{"compound": "1T-platinum diselenide", "space_group": "P-3m1, no. 164", "system": "+1.6% (0001) biaxial strain", "method": "PBE+D3(BJ)", "out-of-plane strain ε_⊥ for the (0001) orientation [%]": -2.156}
{"compound": "SnGe3Si8", "space_group": "P3m1, no. 156", "system": "-1.2% (0001) biaxial strain", "method": "PBEsol", "out-of-plane strain ε_⊥ for the (0001) orientation [%]": 0.512}